Within r²SCAN+rVV10, RbPrS2 (rubidium praseodymium sulfide) in R-3m is found to have a ρ of 4.08 g cm⁻³ and an energy relative to the most stable decomposition products of -154 meV atom⁻¹.